First-principles data

[PBE+U] rutile-type VF2, -1% biaxial strain in the (001) plane (remark: without LO-TO splitting): highest optical phonon frequency at Γ = 485 cm^-1